Simulation summary

Compound, Symmetry, Case, Theory, Remark, Result
Y2In2Se5S, Cm, -1.5% uniaxial strain along [001], HSE06+D3(BJ), -, calculated band-gap energy 1.4 eV
HfTaIn4, P4/mmm, -, DFT (r2SCAN), -, density of states within about 0.2 eV of the Fermi energy 0.427 states/eV per atom
ZrTaNiSi3, Amm2, -, hybrid DFT (HSE06), -, density of states within about 0.2 eV of the Fermi energy 0.322 states/eV per atom
CsCdTlCl6, P312, (0001) plane strained biaxially by +0.75%, rev-vdW-DF2, -, volume 35 Å³/atom
ordered GaAs0.25Sb0.75, R3m, -, DFT (LDA), doubtful: it includes the strain energy of another functional's geometry, E_f -0.1 eV per atom
Zr2TiC, P-6m2, -, PBEsol+DMFT, -, max. long-lived d moment (PM state) 0.075 Bohr magnetons; largest instantaneous d-electron local moment 1.544 Bohr magnetons; quasiparticle mass enhancement factor m*/mb 1.050
Ag2AsS3, Imm2, -4.5% biaxial strain in the (100) plane, optB88-vdW, "doubtful: the average over energy may be far from the value at the Fermi level itself, and can even change the other way", density of states within about 0.2 eV of the Fermi energy 0.837 states/eV per atom
ZrAuAl, F-43m, -, DFT (r2SCAN), -, hole eff. mass (directional harmonic avg.) 0.302 m_0
C40 VSi2, P6422, -, DFT-PBEsol, without LO-TO splitting, ω_max(Γ) 427 cm^-1
CuAuAl2S4, I-4, -, MACE-MPA-0+D3(BJ) (machine-learned potential), doubtful: the cell and its end members may not have kept one structure, ΔE_mix vs. I-42d CuAlS2 and I-42d AuAlS2 6.140 meV per atom
CsAgSnCl6, P312, applied [11-20]–[1-100] shear of +4.5%, SOGGA11, -, "orientationally averaged electronic relative permittivity εr,∞ 2.552; static refractive index n(0) averaged over directions 1.598"
ordered In0.25Al0.75As, P3m1, -, DFT (r2SCAN), -, crystal density 4.250 g/cm³; average nearest-neighbour interatomic distance 2.479 angstrom; a-axis lattice constant 4.077 angstrom; c 13.45 angstrom; mean distance between the arsenic site and the 4 closest atoms 2.506 angstrom